Calculated properties

At the rev-vdW-DF2 level, the reaction AlH3(N(CH3)3)* → AlH2(N(CH3)3)* + H* on Al/Ir-terminated IrAl(110) precovered with 9.8 F per nm² (1.02 nm² cell) (remark: the layer has a lower arrangement that the search missed; the surface itself rearranges; counts from the reactant's rearranged layer; the top may be too high, as its layer is in a higher form than the reactant's; the search may have missed a lower arrangement of the layer; may include a further rebuilding of the surface) shows a d_TS(Al-H), breaking bond of 2.38 angstrom, an absolute value of the transition-state imaginary frequency, frozen slab of 536 cm-1, a transition-state net Bader charge of the adsorbate of 1.28 e and a ZPE difference between transition state and initial state of -0.04 eV.

At the rev-vdW-DF2 level, the reaction AlH3(N(CH3)3)* → AlH2(N(CH3)3)* + H* on Al/Ni-terminated NiAl(110) precovered with 3.2 PF3 per nm² (0.94 nm² cell) shows a d_TS(Al-H), breaking bond of 2.18 angstrom, an absolute value of the transition-state imaginary frequency, frozen slab of 214 cm-1, a transition-state net Bader charge of the adsorbate of 0.34 e and a ZPE difference between transition state and initial state of -0.04 eV.